DFT results

1. Ge2 Nb1 O8 Zr1 (P-42m, No. 111): r²SCAN volume 10.8 Å³ per atom
2. CaTlInPbI6 (R3): HSE06 volume 45.9 Å³ per atom